{"compound": "MgB4O7", "space_group": "Cmcm", "method": "G₀W₀@r2SCAN, before the exciton", "computed fundamental gap from G0W0 without electron–hole interaction [eV]": 10.40}
{"compound": "BaPdAl2O5", "space_group": "C2", "method": "r2SCAN meta-GGA", "E_f [eV atom⁻¹]": -2.63}
{"compound": "Co9Si4B2", "space_group": "I-42m", "system": "(110) face", "method": "r2SCAN meta-GGA", "work function Φ [eV]": 5.00}
{"compound": "TiMnCo4Ge2", "space_group": "R-3m", "method": "r2SCAN meta-GGA", "total magnetic moment per atom [μ_B/atom]": 0.88, "lab value": "Co2Mn0.5Ti0.5Ge (alloy, Fm-3m): saturation moment per atom = 0.85 μB (low temperature compared to Tc, SQUID magnetometry)"}
{"compound": "LaNbO", "space_group": "P4/nmm", "method": "r2SCAN meta-GGA", "V/N [Å^3/atom]": 23.2}
{"compound": "In2N", "space_group": "P3m1", "method": "r2SCAN meta-GGA", "E_f [eV atom⁻¹]": -0.01}
{"compound": "Fe2Co", "space_group": "P-3m1", "method": "r2SCAN meta-GGA", "V/N [Å^3/atom]": 11.4}
{"compound": "YRu3P4", "space_group": "P-1", "method": "r2SCAN+rVV10", "total magnetic moment per atom [μ_B/atom]": 0.00}